{"formula": "hcp-Ru STGB (11-21)[1-100] with Ta solute", "case": "one solute atom per 0.84 nm²", "xc": "PBEsol", "remark": "only its sign in r2SCAN was checked against measurements", "Rice-Wang ΔW_sep per solute, most favorable free-surface site on either side of the fracture (< 0 embrittling) [eV]": -0.25}